1. Ta2CrS6 (P-31m): rev-vdW-DF2 cell volume per atom 18.8 A^3/atom
2. (10-10)-oriented Hf3IrAl3Si2 surface (P-62m), d_slab = 5.7 Å: DFT-HSE06 workfunction 3.54 eV
3. dizirconium carbide (R-3m): DFT (LDA) density of electronic states g(E) within roughly 0.2 eV on either side of the Fermi level 0.544 states/eV per atom, Fermi-surface average of vF 3.837 10⁵ m/s
4. antiperovskite Sc3InN, Ga substituting for In, 1/7 substitution: DFT-r2SCAN density of electronic states g(E) within roughly 0.4 eV on either side of the Fermi level 0.453 states/eV per atom
5. scheelite-type BaWO4 (I41/a), Bi substituting for Ba, 1 in 4: DFT-PBEsol net spin magnetic moment per cell 1 Bohr magnetons, largest local spin magnetic moment μ_spin 0.222 Bohr magnetons
6. Ba2ZnNSb (P21/m): DFT-r2SCAN formation energy from the elements -0.92 eV/atom
7. CaIrP (P213), (001) surface, 6.1 Å film: DFT-PBEsol density of electronic states g(E) within roughly 0.2 eV on either side of the Fermi level 0.556 states/eV per atom
8. Hf2AlN (R-3m), (11-20) surface, 4.7 Å film: SOGGA workfunction 3.50 eV
9. bismuth orthosilicate (I-43d), W substituting for Bi, 1/8 substitution: HISS calculated energy of the lowest unoccupied state relative to the highest occupied state 3.559 eV, net spin magnetic moment per cell 3 Bohr magnetons
10. ZrPd2Cu, (100)-cut slab, approximately 8 Å in thickness, {110}-oriented in the parent tetragonal frame, silver in place of the outermost copper: DFT-HSE06 density of electronic states g(E) within roughly 0.2 eV on either side of the Fermi level 0.700 states/eV per atom
11. ordered Hf0.8Zr0.2SSe (P3m1): DFT (LDA) calculated energy of the lowest unoccupied state relative to the highest occupied state 0.189 eV, calculated max. energy gap near EF 0.276 eV
12. theta-CuGa2 (P4/mmm), Si substituting for Ga, 25% Si substitution: DFT-PBEsol density of electronic states g(E) within roughly 0.4 eV on either side of the Fermi level 0.265 states/eV per atom
13. (110)-oriented Ag3Cu7 surface (Pmmm), d_slab = 6.1 Å: DFT-HSE06 calculated Eg 0.00 eV
14. (001)-oriented La2Pd2Au3 surface (C2/m), d_slab = 6.7 Å: DFT-HSE06 calculated Eg 0.00 eV
15. Y3AlO (Pm-3m), La substituting for Y, 1 in 24: optB88-vdW (remark: doubtful: it includes the strain energy of another functional's geometry) energy of substitution 0.31 eV
16. InMnTiS3 (Cmcm), neutral Mn-on-Ti antisite defect, 36 atoms per supercell: DFT-HSE06 (remark: not the ground state; doubtful) net spin magnetic moment per cell 29.22 Bohr magnetons, largest local spin magnetic moment μ_spin 4.477 Bohr magnetons
17. CaCo4As2, (100)-cut slab, film thickness ~14 Å, plane indexed on the ordered lattice, Bi replacing the outermost As atoms: vdW-DF-cx net magnetic moment μ 0.24 μ_B/atom
18. TiMo3S5Se3 (Cm): r2SCAN+rVV10 density of electronic states g(E) within roughly 0.4 eV on either side of the Fermi level 0.294 states/eV per atom
19. RbPd2F5 (Imma), neutral Pd vacancy (4-fold site), 32 atoms per supercell: r2SCAN+SOC density of electronic states g(E) within roughly 0.4 eV on either side of the Fermi level 0.253 states/eV per atom
20. (11-20)-oriented Ti2VMoC4 surface (R3m), d_slab = 6.0 Å: DFT-r2SCAN workfunction 3.99 eV
21. Pt3NiCuAl3 (R3), neutral Pt-on-Al antisite defect, 32 atoms per supercell: DFT-r2SCAN maximum host-atom displacement Δr_max 0.271 Å
22. ordered Ta0.75Nb0.25Mo (P4/mmm), Ti substituting for Ta (site 3 of 3), 1/12 substitution: DFT-r2SCAN energy of substitution 0.35 eV
23. Mg3TaPd4 (P4/mmm): MACE-MPA-0 (machine-learned potential) Voigt–Reuss–Hill shear modulus 50.20 GPa, VRH-averaged elastic modulus E 131.1 GPa, second-order elastic constant C11 177.0 GPa, second-order elastic constant C12 65.46 GPa, second-order elastic constant C13 93.54 GPa, second-order elastic constant C33 153.2 GPa
24. Hf4Bi5Sb3 (Fmm2): PET-MAD-S 1.6 (machine-learned potential) S-wave velocity of the polycrystalline material 1.594 km/s, ΘD (elastic) 180.3 K
25. Ca3ZnAl3Ge2 (P-62m), (10-10) surface, 18.1 Å film: DFT-r2SCAN mean NN distance 2.777 Å, extent of the slab's atomic coordinates along the surface normal 17.27 Å, shortest interatomic distance d_min 2.614 Å
26. MoO3 (P1), neutral Mo vacancy (site 1 of 4), 32-atom cell, Mo-rich: DFT-HSE06 (remark: doubtful: it includes the strain energy of another functional's geometry) ΔEf 10.97 eV
27. PbSn2Te3 (Immm): DFT-HSE06 length of lattice vector a 4.533 Å, lattice parameter b 6.411 Å, length of lattice vector c 13.61 Å, mass per unit volume 6.947 g/cc, mean NN distance 3.181 Å, shortest interatomic distance d_min 3.170 Å
28. SrV4O10 (P-1): DFT-PBEsol formation energy from the elements -2.58 eV/atom
29. (10-10)-oriented Pd5AgSn3 surface (P63/mcm), d_slab = 13.7 Å: r2SCAN+rVV10 surface energy γ 1.27 J m⁻²
30. Pd8In2Bi (Cmmm), Zn substituting for In, 1/6 substitution: DFT-r2SCAN length of lattice vector a 5.682 Å, lattice parameter b 5.677 Å, length of lattice vector c 11.62 Å, average of the 12 shortest interatomic distances from the doping site 2.784 Å, ΔV/V (per-atom volumes) -0.978 %
31. Sr12Ag3Pt (R-3): MACE-MPA-0 (machine-learned potential) cell volume per atom 46.0 A^3/atom
32. ordered NbMoS3.5Se0.5 (Pm): GFN1-xTB (tight binding) density of electronic states g(E) within roughly 0.4 eV on either side of the Fermi level 0.648 states/eV per atom